First-principles data

the CH<sub>2</sub>C(CH)CH<sub>2</sub>* + O* → CH<sub>2</sub>C(C)CH<sub>2</sub>* + OH* step on the (0001) surface of Ru was studied in rev-vdW-DF2 (remark: not checked against measurements), where its reaction energy for separately adsorbed reactants and products equals 0.40 eV.
the decomposition of surface-bound CH<sub>3</sub>OH to surface-bound CH<sub>3</sub>O and H on Mo(110) with 2.7 coadsorbed CH<sub>2</sub>CHCH<sub>2</sub> per nm² (periodic surface cell of 1.12 square nanometres) was studied in rev-vdW-DF2 (remark: not checked against measurements), where its reaction energy for separately adsorbed reactants and products equals -1.59 eV.